formula; system; functional; remark; isotropic ¹³C hyperfine coupling constant [MHz]; dipolar part of the ¹³C hyperfine interaction, (A∥ − A_iso)/2 [MHz]
β-carborundum; substitutional B on the Si site (B(Si)), 3C polytype, charge 0, spin 1/2, about C3v symmetry, nucleus: C with 3 Si at 1.86 Å, with the most spin; r²SCAN on HSE06 geometries; in a test radical the isotropic part was over 25% off the all-electron value; 123; 52.6